First-principles data

Q: What does DFT-r2SCAN give for a Ge atom occupying a Ga lattice site in AgCd2GaSe4 (Pm, monoclinic) (substituted fraction x = 1/4)?
A: The unit cell dimension a is 6.939 Å, the unit-cell edge length b is 4.309 Å, the c-axis lattice parameter is 7.319 Å, the average distance from the impurity site to the 4 nearest atoms is 2.696 Å and the volumetric strain based on volume per atom is 0.439 %.

Q: What does DFT-HSE06 give for a neutral Al-on-Hf antisite defect in Hf3Au2CuAl3 (P31m, trigonal) (27-atom cell, μ_i = μ_i(pure element)) (remark: doubtful: it includes the strain energy of another functional's geometry)?
A: The formation enthalpy is 0.9 eV.

Task: estimate the DFT-PBEsol result for Na substituting for Sr in tetragonal SrHfO3 (I4/mcm) (1 in 6) (remark: doubtful: the moment doesn't fit the electron count, so bands are partly filled on this k-mesh).
Answer: calculated widest gap in the density of states around E_F 4.149 eV and calculated E_LUMO − E_HOMO 0.000 eV
Experimentally, undoped SrHfO3 (cubic perovskite, Pm-3m) has a band gap of 6.1 eV.

Task: estimate the DFT-r2SCAN result for a neutral Fr vacancy in Fr2NaAsBr6 (Fm-3m, cubic) (40-atom cell, μ_i = μ_i(pure element)).
Answer: formation enthalpy 5.2 eV

Task: estimate the DFT-HSE06 result for VPd3 (P63/mmc, hexagonal).
Answer: calculated E_gap 0.0 eV

Task: estimate the DFT-r2SCAN result for the (001) surface of NbWB (Cmcm) (4.7 Å film).
Answer: average nearest-neighbour interatomic distance 2.172 Å, distance between the top and bottom atomic planes of the slab 3.078 Å and shortest interatomic distance 1.788 Å

Q: What does DFT-r2SCAN give for the (110) surface of MnFe2CoNi2 (P4/mmm) (3.4 Å film) (remark: doubtful: it includes the strain energy of another functional's geometry)?
A: The specific surface energy is 2.0 J m⁻².

Q: What does MACE-MPA-0 (machine-learned potential) give for Ti3NbCo4Si4 (Pm)?
A: The heat of formation is -0.3 eV per atom.

Q: What does DD-PBE0 give for NaGa11S18 (P1, triclinic)?
A: The calculated widest gap in the density of states around E_F is 2.995 eV and the calculated E_LUMO − E_HOMO is 2.995 eV.

Task: estimate the DFT-r2SCAN result for a N atom occupying an O lattice site (next to 3 Lu) in Y2LuScO6 (P-6m2, hexagonal) (substituted fraction x = 1/18).
Answer: total magnetic moment per cell 1 μB and largest local spin magnetic moment μ_spin 0.634 μB

Task: estimate the HSE06+D3 result for a two-dimensional crystal of SnPt2S2Se4 (C2/m, monoclinic) (2 monolayers).
Answer: average nearest-neighbour interatomic distance 2.450 Å, out-of-plane distance between the outermost atoms 8.661 Å and average interlayer spacing 5.752 Å

Q: What does DFT-r2SCAN give for Sc3C2 (R-3c, rhombohedral)?
A: The near-Fermi-level density of states (DOS, window half-width ≈ 0.4 eV) is 0.630 states/eV per atom.

Q: What does DFT-HSE06 give for LaIrIn4 (Pmma, orthorhombic)?
A: The calculated E_gap is 0.0 eV.

Q: What does WC give for ZrCo4Au (F-43m, cubic)?
A: The near-Fermi-level density of states (DOS, window half-width ≈ 0.4 eV) is 1.280 states/eV per atom, the electron spin polarization in an energy window around E_F is -65.39 % and the largest local spin magnetic moment μ_spin is 1.325 μB.

Q: What does DFT-r2SCAN give for La3Co3Bi (P63/m, hexagonal)?
A: The calculated E_gap is 0.0 eV.

Task: estimate the rMS-RPBEl result for the CaAu2AgAl2 (11-20) surface (P-3m1, trigonal) (6.6 Å thick).
Answer: calculated E_gap 0.0 eV

Task: estimate the DFT-HSE06 result for a (110) film of K2Li2SnTe4 (about 9 Å thick (on the ordered crystal's own axes)).
Answer: electron affinity χ 3.8 eV

Task: estimate the DFT-r2SCAN result for the AuCuIn4 (101) surface (P4/mmm, tetragonal) (3.7 Å thick) (remark: doubtful).
Answer: workfunction 4.0 eV

Q: What does DFT-r2SCAN give for MoNi2Si3 (Pmc21, orthorhombic)?
A: The heat of formation is -0.5 eV per atom.

Task: estimate the PET-MAD-S 1.6 (machine-learned potential) result for Hf2Ti5N7 (R-3m, rhombohedral).
Answer: Voigt–Reuss–Hill shear modulus 148.3 GPa, Hill-averaged Young's modulus 370.5 GPa, second-order elastic constant C11 429.0 GPa, second-order elastic constant C12 134.1 GPa, second-order elastic constant C13 172.6 GPa and second-order elastic constant C33 399.0 GPa

Q: What does HSE12s give for the V2MoGe6 (001) surface (C222, orthorhombic) (13.2 Å thick) (remark: doubtful)?
A: The workfunction is 4.7 eV.

Q: What does PET-OMat-S (machine-learned potential) give for CePdAl3 (I4mm)?
A: The incompressibility is 86 GPa.

Task: estimate the DFT-r2SCAN result for the IrRhIn2 (110) surface (Fm-3m, cubic) (9.1 Å thick).
Answer: calculated E_gap 0.0 eV

Task: estimate the MS0 result for the Mg2GeSiO6 (010) surface (P21/c, monoclinic) (10.1 Å thick).
Answer: calculated E_gap 3.3 eV

Q: What does DFT-r2SCAN give for the Rh2ZnB (110) surface (Cmcm, orthorhombic) (5.6 Å thick)?
A: The workfunction is 4.2 eV.

Q: What does DFT-HSE06 give for Hg substituting for Cu in CaLaCuTe3 (Cmcm) (1 in 6) (remark: doubtful: it includes the strain energy of another functional's geometry)?
A: The substitution energy E_sub is 1.4 eV.

Task: estimate the DFT-PBEsol result for a Sb atom occupying a Sn lattice site in MgSnF6 (magnesium hexafluorostannate) (R-3, rhombohedral) (substituted fraction x = 1/4).
Answer: total magnetic moment per cell 1 μB

Task: estimate the DFT-r2SCAN result for the V5Ga3 (100) surface (I-4m2, tetragonal) (9.1 Å thick).
Answer: specific surface energy 2.4 J m⁻²

Task: estimate the WC result for a neutral Pt vacancy (8-fold site) in Ca2TaPt3Ge4 (P-4m2, tetragonal) (supercell of 30 atoms).
Answer: near-Fermi-level density of states (DOS, window half-width ≈ 0.4 eV) 0.453 states/eV per atom

Task: estimate the DFT-PBEsol result for BaCaCdSb2 (Cmc21, orthorhombic) (remark: without LO-TO splitting).
Answer: maximum zone-center phonon frequency (no LO-TO splitting) 215 cm-1

Q: What does r²SCAN+rVV10 give for the Nb2Ni2GeSi (010) surface (Pmc21, orthorhombic) (21.3 Å thick)?
A: The specific surface energy is 2.8 J m⁻².

Q: What does DFT-PBEsol give for the AlB2-type yttrium diboride (10-11) surface (6.8 Å thick)?
A: The workfunction is 3.4 eV.